Computed values

Formula, Space group, System, Theory, Remark, Result
LiSrP, "Cmcm, no. 63", -, PET-OMAD-S (machine-learned potential), -, Debye temperature (elastic) 390.1 K
NaBiHf2O6, "Imm2, no. 44", -, DFT-PBEsol, -, "relative permittivity εr (electronic contribution, averaged over directions) 5.361; zero-frequency electronic refractive index (directional average) 2.315; lowest zone-center optical phonon frequency (negative if imaginary) 17.15 cm-1"
LiRhF4, "Cmmm, no. 65", "ε = +2.4% along [010], all other strain components zero", PET-MAD-S 1.6 (machine-learned potential), -, lowest zone-center optical phonon frequency (negative if imaginary) 36.99 cm-1
InSbSe3, "Cmc21, no. 36", +3% axial strain in the [100] direction, MACE-MPA-0+D3(BJ) (machine-learned potential), -, atomic volume 26.3 Å³/atom
Li4AuBr5, "R3m, no. 160", -, DFT-PBEsol, without LO-TO splitting, highest phonon wavenumber at q = 0 (without LO–TO splitting) 356 cm-1
AlB3N4, "P-4m2, no. 115", under an applied pressure of 12 GPa, DFT-r2SCAN, -, lattice constant a 2.639 Å; unit cell dimension c 7.685 Å; ρ 3.582 g/cm3; mean NN distance 1.608 Å; smallest first-neighbour distance of boron 1.579 Å; longest B–neighbour distance in the first coordination sphere 1.588 Å
ScNiSn, "F-43m, no. 216", -, DFT-r2SCAN, -, electron-phonon interaction constant lambda 0.542; mean free path of electrons at 300 K 3.393 nm
Pd4Se, "P-421c, no. 114", +1.2% axial strain in the [001] direction, OFR2, -, D(E) averaged from about 0.2 eV below to about 0.2 eV above EF 0.474 states/eV per atom; total energy per atom referenced to zero strain 0.377 meV/atom; uniaxial normal stress (compression negative) 0.818 GPa
Tl2BaSn2Te4, C2/m, +3% uniaxial strain along [010], r2SCAN+rVV10, -, total energy per atom referenced to zero strain 3.889 meV/atom; uniaxial normal stress (compression negative) 1.135 GPa
SrCaTi2N4, "P4mm, no. 99", -, PET-OMat-S (machine-learned potential), -, bulk modulus B 126 GPa
Mg2RhAl3, "R-3m, no. 166", -, SevenNet-l3i5 (machine-learned potential), -, formation enthalpy -0.47 eV/atom
Ba2ScTaO6, "P4/mmm, no. 123", -, DFT-PBEsol, -, formation enthalpy -3.31 eV/atom